DFT results

a-InGaZnO4 (cooling rate 3 K/ps), Zn atom (bonded to 3 O; to 4 O without the defect; 2.54 Å from the defect) at interstitial H (charge -1; as a hydroxyl; nearest metals Zn at 2.5 Å, Zn at 2.6 Å, Ga at 2.7 Å, Zn at 2.8 Å and Ga at 3.2 Å) by HSE06 on r2SCAN geometries (remark: such values missed their lab check; a learned potential made the glass; metals trap two of the electrons, and in HSE06 such forms are almost never as stable as charge +1; includes a lasting rearrangement of the glass) -> electric quadrupole interaction constant C_Q(⁶⁷Zn) 15.4 MHz